## low-density a-InGaZnO4 model with ρ = 5.53 g·cm⁻³, O atom (bonded to 2 In and 1 Ga; 3.37 Å from the defect) at interstitial H (charge +1; as a hydroxyl; nearest metals In at 2.5 Å, Zn at 2.6 Å, In at 2.6 Å, Zn at 2.7 Å and Ga at 2.9 Å)
DFT-r2SCAN results
remark: such values missed their lab check; a learned potential made the glass; includes a lasting rearrangement of the glass; the sign means little, as η is near 1
electric quadrupole coupling constant C_Q of the O-17 nucleus: -4.99 MHz
ηQ: 0.99